formula	system	functional	remark	result
the reaction Al(CH3CH(CH2)CH3)3Cl* → Al(CH3CH(CH2)CH3)2Cl* + CH3CH(CH2)CH3* on Al-terminated D023-ZrAl3(110)	-	optB88-vdW//rev-vdW-DF2	this method puts whole depositions too far uphill	reaction energy (each species adsorbed separately) -0.39 eV
the reaction SiH4* → SiH3* + H* on Si-terminated tetragonal MoSi2(112) precovered with 1.8 C6H6 per nm²	1.65 nm² cell	optB88-vdW//rev-vdW-DF2	not checked against measurements; an adsorbed state may be short-lived	reaction energy (each species adsorbed separately) -0.63 eV
the reaction SiI2N(C(CH3)(NCH3))(CH3)* → Me-amd* + SiI2* on Ni/Si-terminated NiSi(010) (axes b < a < c)	Me-amd: N,N'-dimethylacetamidinate	r2SCAN+rVV10//rev-vdW-DF2	not checked against measurements	reaction energy (each species adsorbed separately) -0.97 eV
otherwise unpassivated GaAs(110) surface	reaction AsH3(g) + CH3* → AsH2* + CH4(g) (exchange with a surface group; the molecule's H atom bonds to the surface group's C atom, and the rest of the molecule stays on the surface) at a surface Ga atom, next to an H-covered As atom, in-plane cell area 1.35 nm²	ωB97M-V//r2SCAN+rVV10	not checked against measurements	reaction energy (from the separated reactants to the separated products) -0.87 eV; reaction energy (from the separated reactants to the adsorbed products, before desorption) -1.14 eV